First-principles data

r²SCAN run on Ti2SnC MAX phase (remark: not checked against measurements) finished: share of the projected density of states at the Fermi level (Ti s orbitals) = 1 %, share of the projected density of states at the Fermi level (Ti p orbitals) = 1 %, share of the projected density of states at the Fermi level (Ti d orbitals) = 82 %, share of the projected density of states at the Fermi level (Sn s orbitals) = 1 %, share of the projected density of states at the Fermi level (Sn p orbitals) = 11 %, share of the projected density of states at the Fermi level (Sn d orbitals) = 1 %
r²SCAN run on Heusler LiNi2Sn (remark: not checked against measurements; the lattice has imaginary phonons at 295 K in one or more functionals) finished: share of the projected density of states at the Fermi level (Li s orbitals) = 1 %, share of the projected density of states at the Fermi level (Li p orbitals) = 1 %, share of the projected density of states at the Fermi level (Ni s orbitals) = 6 %, share of the projected density of states at the Fermi level (Ni p orbitals) = 3 %, share of the projected density of states at the Fermi level (Ni d orbitals) = 68 %, share of the projected density of states at the Fermi level (Sn s orbitals) = 2 %
r²SCAN run on fcc Cu (remark: not checked against measurements) finished: share of the projected density of states at the Fermi level (Cu s orbitals) = 37 %, share of the projected density of states at the Fermi level (Cu p orbitals) = 22 %, share of the projected density of states at the Fermi level (Cu d orbitals) = 41 %
r²SCAN run on L12 ZrRh3 (remark: not checked against measurements) finished: share of the projected density of states at the Fermi level (Zr s orbitals) = 10 %, share of the projected density of states at the Fermi level (Zr d orbitals) = 20 %, share of the projected density of states at the Fermi level (Rh s orbitals) = 5 %, share of the projected density of states at the Fermi level (Rh p orbitals) = 5 %, share of the projected density of states at the Fermi level (Rh d orbitals) = 61 %
r²SCAN run on LaCu2 [#191] (remark: not checked against measurements) finished: share of the projected density of states at the Fermi level (Cu d orbitals) = 9 %
r²SCAN run on Ir2P [Fm-3m] (remark: not checked against measurements; the lattice has imaginary phonons at 295 K in one or more functionals) finished: share of the projected density of states at the Fermi level (Ir s orbitals) = 6 %, share of the projected density of states at the Fermi level (Ir p orbitals) = 8 %, share of the projected density of states at the Fermi level (Ir d orbitals) = 69 %, share of the projected density of states at the Fermi level (P s orbitals) = 3 %, share of the projected density of states at the Fermi level (P p orbitals) = 14 %, share of the projected density of states at the Fermi level (P d orbitals) = 1 %
r²SCAN run on ZrNiGa [#189] (remark: not checked against measurements; the lattice has imaginary phonons at 295 K in one or more functionals) finished: share of the projected density of states at the Fermi level (Zr s orbitals) = 3 %, share of the projected density of states at the Fermi level (Zr p orbitals) = 3 %, share of the projected density of states at the Fermi level (Zr d orbitals) = 45 %, share of the projected density of states at the Fermi level (Ni s orbitals) = 1 %, share of the projected density of states at the Fermi level (Ni p orbitals) = 4 %, share of the projected density of states at the Fermi level (Ni d orbitals) = 28 %
r²SCAN run on Heusler Ni2ZrAl (remark: not checked against measurements; the lattice has imaginary phonons at 295 K in one or more functionals) finished: share of the projected density of states at the Fermi level (Ni d orbitals) = 52 %